DFT results

## trigonal TaPtSe₂Te₂ [P3̄m1, No. 164], Bi_Se, 1 out of 8
rVV10 results
density of states within about 0.4 eV of the Fermi level: 0.467 states/eV per atom